DFT results

At the r²SCAN level, O vacancy near the amorphous HfO2/amorphous InGa3Zn2O8 interface (3.4 Å into the amorphous HfO2 from interface 1, at a site bonded to 4 Hf) (remark: one site in one model; shallow levels aren't counted; a lower structure may be missing) shows an only stable charge state within the gap of amorphous InGa3Zn2O8 of 2 e.
At the HISS level, Ti_Ga near the a-Al2O3/a-InGa3Zn2O8 interface (2.2 Å into the amorphous InGa3Zn2O8 from interface 1) (remark: one site in one model; shallow levels aren't counted) shows an only stable charge state within the gap of amorphous InGa3Zn2O8 of 1 e.